Simulation summary

ScHfRuIn (space group P4mm)
functional: BEEF-vdW
remark: without LO-TO splitting
highest zone-center phonon frequency: 239 cm-1

KBrF2 (space group R-3m)
functional: vdW-DF-cx
hole mass (harmonic mean over directions): 2.445 m_e
elastic constant C11: 23.59 GPa
elastic constant C12: 12.09 GPa
elastic constant C13: 16.47 GPa
elastic constant C33: 33.92 GPa